gas-phase reaction BMe2(SMe) → BMe2 + SMe by PBE0-D3(BJ) => B-S bond length to the leaving ligand in the reactant 1.787 angstrom, total Mayer-Wiberg bond order to the leaving ligand 1.37, relaxed stretching force constant of the bond being broken 324 N/m, total Bader charge of the departing ligand in the reactant complex -0.62 e, unrelaxed electronic dissociation energy 458 kJ/mol
gas-phase reaction BH2(SMe) → BH2 + SMe by PBE0-D3(BJ) => B-S bond length to the leaving ligand in the reactant 1.750 angstrom, total Mayer-Wiberg bond order to the leaving ligand 1.56, relaxed stretching force constant of the bond being broken 385 N/m, total Bader charge of the departing ligand in the reactant complex -0.59 e, unrelaxed electronic dissociation energy 486 kJ/mol